USbS (P4/nmm): calculated and measured properties

Lattice constant a. Calculations give 3.997 Å with PBEsol. Measurements give 3.937 Å (ZrSiS type).

Lattice constant c. Calculations give 8.225 Å with PBEsol. Experiment gives 8.53 Å (ZrSiS type).